Computed values

| formula | case | method | remark | result |
|---|---|---|---|---|
| polar orthorhombic Hf$_{0.5}$Zr$_{0.5}$O$_2$(111) thin film (space group Pca2_1) with platinum (111) top and bottom electrodes shorted together | 6 cation planes thick, ordered alloy, fcc Pt strained to fit the film, abrupt single-domain model, polarization counted from cubic fluorite, with W in place of all the outermost cations and 1 O added for each outermost cation at its top interface | TASK on r2SCAN+rVV10 geometries | not checked against measurements; an electrode reconstructed; sensitive to spin | average electron barrier of the two contacts, poled up minus poled down -0.23 eV |
| short-circuited Mo(110)/Pca2_1-ZrO$_2$(001)/Mo(110) heterostructure | 8 cation planes thick, bcc Mo strained to fit the film, abrupt single-domain model, polarization counted from cubic fluorite, with 1/2 F added for each outermost cation at its top interface | r2SCAN+rVV10 | not checked against measurements | average electron barrier of the two contacts, poled up minus poled down 0.04 eV; energy per unit area for upward polarization relative to downward -0.11 J/m²; V$_{top}$ for equally stable P↑ and P↓ states (first order) 0.11 V |
| short-circuited Ru(0001)/Pca2_1-ZrO$_2$(111)/Ru(0001) heterostructure | 6 cation planes thick, hcp Ru strained to fit the film, abrupt single-domain model, polarization counted from cubic fluorite, with 1/2 O removed for each outermost cation at its top interface | TASK on r2SCAN+rVV10 geometries | not checked against measurements | average electron barrier of the two contacts, poled up minus poled down -0.16 eV |
| short-circuited W(110)/Pca2_1-ZrO$_2$(001)/W(110) heterostructure | 8 cation planes thick, bcc W strained to fit the film, abrupt single-domain model, polarization counted from cubic fluorite, with 1/2 N added for each outermost cation at its top interface | TASK on r2SCAN+rVV10 geometries | not checked against measurements | average electron barrier of the two contacts, poled up minus poled down -0.22 eV |